Calculated properties

r2SCAN+rVV10 predicts that the (011) surface of La4C2Br5 [Immm] (ending in half a plane of Br over Br and La) has a surface energy of 0.36 J/m2.
r2SCAN with HSE06 band edges predicts that an O-site vacancy in K3B6O10Br [R3m, no. 160] (Wyckoff position 3a at (0, 0, 0.66), chemical potentials most favourable to the defect) (remark: further charges may be stable) has a formation energy with Fermi level at valence band top (charge +2) of -3.22 eV, a formation energy with Fermi level at valence band top (charge +1) of -0.08 eV and a formation energy with Fermi level at valence band top (charge 0) of 3.06 eV.
HSE06 hybrid DFT gives a pair made of a S-on-O substitution and a Ga interstitial in β-Ga2O3 [C2/m, no. 12] (remark: shallow levels aren't counted) a lowest stable charge of 1 e.
r2SCAN meta-GGA gives Sn migration by the vacancy mechanism in SiC (4H, on Si's site, paired with a vacancy of Si, charge 0, unpaired electrons: 2) (remark: this method missed its lab check) a migration barrier (within the (0 0 1) plane) of 5.75 eV.
HSE06 hybrid DFT gives a Nb-on-W substitution in scheelite WCaO4 (remark: further charges may be stable) a transition level above valence band (+1/-1) of 1.35 eV and a transition level below conduction band (+1/-1) of 4.34 eV.
r2SCAN meta-GGA predicts that a (01-1)-oriented PdAgF6 surface [P-1, no. 2] (F termination above F and F) has a surface energy of 0.34 J/m2.
DD-RSH-CAM predicts that an O-site vacancy in H-type La2Si2O7 [P-1, no. 2] (Wyckoff position 2i (0.06, 0.98, 0.15)) (remark: further charges may be stable) has an emission width at 300 K (electron capture at charge +2) of 0.95 eV.
r2SCAN+rVV10 predicts that a (130)-oriented ZnDyCsSe3 surface [Cmcm, no. 63] (Zn termination above Cs, from the bulk band edges) (remark: 4f levels left out) has an ionization energy of 4.96 eV.